Calculated properties

AM05 predicts that a Cd substitutional on Al (12-fold site) in Al4CoMn3 (P4/mmm) (1 in 16) (remark: doubtful: it includes the strain energy of another functional's geometry) has a substitution energy of 1.6 eV.

HSE06 predicts that the Nb2Ru(10-10) surface (P-3m1) (3.9 Å film) (remark: doubtful: it includes the strain energy of another functional's geometry) has a surface energy of 2.8 J/m2.

r2SCAN+SOC gives a Nb substitutional on Ca in CaCu2O3 (Pmmn) (1 in 8) (remark: doubtful: it includes the strain energy of another functional's geometry) a substitution energy of -0.1 eV.

r²SCAN predicts that the CuNiRhZn(1 1 0) surface (F-43m) (10.2 Å film) has a mean distance to the nearest neighbour of 2.472 Å, a distance between the film's outermost nuclei of 8.408 Å and a shortest distance between two atoms of 2.413 Å.